First-principles data

crystal  space group  system  theory  total spin magnetic moment of the cell [μ_B]  largest local magnetic moment (spin contribution) [μ_B]
potassium cadmium bismuth chloride KCdBiCl6  P312  point defect F_i^{×}, 27-atom cell  LDA  1  0.228